{"formula": "Cu2AuSn", "sg": "Pmmn", "xc": "PBEsol", "ρ [g/cm3]": 11.92, "decomposition energy ΔE_d (compound minus competing phases) [meV atom⁻¹]": 55, "total DOS at the Fermi energy [per eV per atom]": 0.25}
{"formula": "YCuNiS4", "sg": "P21/m", "xc": "r²SCAN+rVV10", "ρ [g/cm3]": 4.73, "decomposition energy ΔE_d (compound minus competing phases) [meV atom⁻¹]": 62, "cohesive energy per atom [eV atom⁻¹]": 4.74, "total DOS at the Fermi energy [per eV per atom]": 0.24}
{"formula": "NiOs2O6", "sg": "P42/mnm", "xc": "r²SCAN+U", "ρ [g/cm3]": 9.24}
{"formula": "RbLiCu2Cl4", "sg": "I222", "xc": "r²SCAN+rVV10", "ρ [g/cm3]": 3.10, "decomposition energy ΔE_d (compound minus competing phases) [meV atom⁻¹]": 41, "cohesive energy per atom [eV atom⁻¹]": 3.39}
{"formula": "SrFe5OsO11", "sg": "P-3m1", "xc": "r²SCAN+U", "ρ [g/cm3]": 6.10, "decomposition energy ΔE_d (compound minus competing phases) [meV atom⁻¹]": 27}
{"formula": "CuCoF3", "sg": "Pmn21", "xc": "r²SCAN+U", "ρ [g/cm3]": 4.84, "decomposition energy ΔE_d (compound minus competing phases) [meV atom⁻¹]": 110}
{"formula": "Zr3Ti3Cr6Ge5Si", "sg": "P-62m", "xc": "r2SCAN", "ρ [g/cm3]": 6.55, "decomposition energy ΔE_d (compound minus competing phases) [meV atom⁻¹]": 66, "cohesive energy per atom [eV atom⁻¹]": 4.74, "total DOS at the Fermi energy [per eV per atom]": 0.45}
{"formula": "Cs2OsBr6", "sg": "I4/mmm", "xc": "r²SCAN+rVV10", "ρ [g/cm3]": 5.20, "decomposition energy ΔE_d (compound minus competing phases) [meV atom⁻¹]": -87, "cohesive energy per atom [eV atom⁻¹]": 3.23}
{"formula": "KCN", "sg": "C2", "xc": "r2SCAN", "ρ [g/cm3]": 1.97, "decomposition energy ΔE_d (compound minus competing phases) [meV atom⁻¹]": 134, "cohesive energy per atom [eV atom⁻¹]": 4.78, "experiment": "KCN (cubic, Fm-3m): density 1.52 g/cm³"}
{"formula": "Cu2SnO5", "sg": "C2/c", "xc": "r²SCAN+rVV10", "ρ [g/cm3]": 6.58, "decomposition energy ΔE_d (compound minus competing phases) [meV atom⁻¹]": 55, "cohesive energy per atom [eV atom⁻¹]": 4.34}
{"formula": "Zr4RuSi4", "sg": "C2/m", "xc": "r2SCAN", "ρ [g/cm3]": 6.22, "decomposition energy ΔE_d (compound minus competing phases) [meV atom⁻¹]": 11, "cohesive energy per atom [eV atom⁻¹]": 6.28, "total DOS at the Fermi energy [per eV per atom]": 0.43}
{"formula": "Zn2Sc2O5", "sg": "C2/c", "xc": "r2SCAN", "ρ [g/cm3]": 4.54, "decomposition energy ΔE_d (compound minus competing phases) [meV atom⁻¹]": 74, "cohesive energy per atom [eV atom⁻¹]": 5.60}
{"formula": "Mo3Ag2Si5", "sg": "Pmmn", "xc": "r2SCAN", "ρ [g/cm3]": 7.39, "decomposition energy ΔE_d (compound minus competing phases) [meV atom⁻¹]": 67, "cohesive energy per atom [eV atom⁻¹]": 4.90, "total DOS at the Fermi energy [per eV per atom]": 0.24}
{"formula": "inverse Heusler Mn2NiSn", "xc": "r2SCAN", "ρ [g/cm3]": 8.04, "decomposition energy ΔE_d (compound minus competing phases) [meV atom⁻¹]": 59, "cohesive energy per atom [eV atom⁻¹]": 3.71, "total DOS at the Fermi energy [per eV per atom]": 0.57}
{"formula": "Co3ZnGa3", "sg": "Pnma", "xc": "r2SCAN", "ρ [g/cm3]": 8.63, "decomposition energy ΔE_d (compound minus competing phases) [meV atom⁻¹]": 13, "cohesive energy per atom [eV atom⁻¹]": 3.61, "total DOS at the Fermi energy [per eV per atom]": 0.24}
{"formula": "NiGa3O3", "sg": "P321", "xc": "r2SCAN", "ρ [g/cm3]": 6.76, "decomposition energy ΔE_d (compound minus competing phases) [meV atom⁻¹]": 105, "cohesive energy per atom [eV atom⁻¹]": 4.60, "total DOS at the Fermi energy [per eV per atom]": 0.11}
{"formula": "SrFeSi2O6", "sg": "I4/m", "xc": "r²SCAN+U", "ρ [g/cm3]": 3.59, "decomposition energy ΔE_d (compound minus competing phases) [meV atom⁻¹]": 39}
{"formula": "YIn3O6", "sg": "C2", "xc": "r2SCAN", "ρ [g/cm3]": 6.48, "decomposition energy ΔE_d (compound minus competing phases) [meV atom⁻¹]": 20, "cohesive energy per atom [eV atom⁻¹]": 5.17}
{"formula": "HgAuTe2", "sg": "P21/c", "xc": "r²SCAN+rVV10", "ρ [g/cm3]": 9.93, "decomposition energy ΔE_d (compound minus competing phases) [meV atom⁻¹]": 39, "cohesive energy per atom [eV atom⁻¹]": 2.47, "total DOS at the Fermi energy [per eV per atom]": 0.34}
{"formula": "Sn3MoO6", "sg": "P21/c", "xc": "r²SCAN+rVV10", "ρ [g/cm3]": 6.23}
{"formula": "Sr2Ti2RuN5", "sg": "Immm", "xc": "r2SCAN", "ρ [g/cm3]": 5.36, "decomposition energy ΔE_d (compound minus competing phases) [meV atom⁻¹]": 50, "cohesive energy per atom [eV atom⁻¹]": 5.56, "total DOS at the Fermi energy [per eV per atom]": 0.48}
{"formula": "Ca2TiVN4", "sg": "P21/m", "xc": "r2SCAN", "ρ [g/cm3]": 3.78, "decomposition energy ΔE_d (compound minus competing phases) [meV atom⁻¹]": 71, "cohesive energy per atom [eV atom⁻¹]": 5.56, "total DOS at the Fermi energy [per eV per atom]": 0.09}
{"formula": "ordered In0.5Ga1.5Se3", "sg": "P1", "xc": "r²SCAN+rVV10", "ρ [g/cm3]": 5.14, "decomposition energy ΔE_d (compound minus competing phases) [meV atom⁻¹]": 13, "cohesive energy per atom [eV atom⁻¹]": 3.48}
{"formula": "SnPO3Cl3", "sg": "P-1", "xc": "r2SCAN", "ρ [g/cm3]": 2.94, "decomposition energy ΔE_d (compound minus competing phases) [meV atom⁻¹]": 24, "cohesive energy per atom [eV atom⁻¹]": 4.06}
{"formula": "Y3CuTe5", "sg": "Cm", "xc": "r2SCAN", "ρ [g/cm3]": 5.55, "decomposition energy ΔE_d (compound minus competing phases) [meV atom⁻¹]": 25, "cohesive energy per atom [eV atom⁻¹]": 4.47}
{"formula": "SbSe3", "sg": "C2", "xc": "r²SCAN+rVV10", "ρ [g/cm3]": 5.69, "decomposition energy ΔE_d (compound minus competing phases) [meV atom⁻¹]": 76, "cohesive energy per atom [eV atom⁻¹]": 2.83}
{"formula": "ReN", "sg": "P63/mmc", "xc": "r2SCAN", "ρ [g/cm3]": 17.06, "decomposition energy ΔE_d (compound minus competing phases) [meV atom⁻¹]": 399, "cohesive energy per atom [eV atom⁻¹]": 5.84, "total DOS at the Fermi energy [per eV per atom]": 0.43}
{"formula": "Re3CN", "sg": "R3m", "xc": "r2SCAN", "ρ [g/cm3]": 17.87, "decomposition energy ΔE_d (compound minus competing phases) [meV atom⁻¹]": 139, "cohesive energy per atom [eV atom⁻¹]": 6.95, "total DOS at the Fermi energy [per eV per atom]": 0.33}
{"formula": "BiScTe3", "sg": "P63mc", "xc": "r²SCAN+rVV10", "ρ [g/cm3]": 6.49, "decomposition energy ΔE_d (compound minus competing phases) [meV atom⁻¹]": 28, "cohesive energy per atom [eV atom⁻¹]": 3.68}
{"formula": "Bi2ZrSnS6", "sg": "R-3m", "xc": "r²SCAN+rVV10", "ρ [g/cm3]": 5.76, "decomposition energy ΔE_d (compound minus competing phases) [meV atom⁻¹]": 177, "cohesive energy per atom [eV atom⁻¹]": 4.00, "total DOS at the Fermi energy [per eV per atom]": 0.41}
{"formula": "HfTe", "sg": "I41md", "xc": "r2SCAN", "ρ [g/cm3]": 10.82, "decomposition energy ΔE_d (compound minus competing phases) [meV atom⁻¹]": 66, "cohesive energy per atom [eV atom⁻¹]": 5.06, "total DOS at the Fermi energy [per eV per atom]": 0.05}
{"formula": "H2Si6CO11", "sg": "Cm", "xc": "r²SCAN+rVV10", "ρ [g/cm3]": 1.79, "cohesive energy per atom [eV atom⁻¹]": 6.16}